DFT (PBE) predicts that DyNiGa₄ (Cmcm, orthorhombic) has an energy of formation of -0.53 eV per atom.
SevenNet-l3i5 (machine-learned potential) gives HfZrNbN₃ (I4mm, tetragonal) (remark: without LO-TO splitting) a top optical phonon of 533 cm⁻¹.
rSCAN predicts that Ga2AsP (Cm) has a hole mass (harmonic mean over directions) of 0.218 m_e.
PET-OMat-S (machine-learned potential) gives WP (P-6m2) (+3% biaxial strain in the (0001) plane) a lowest optical phonon at the zone centre (negative if imaginary) of 328.1 cm⁻¹.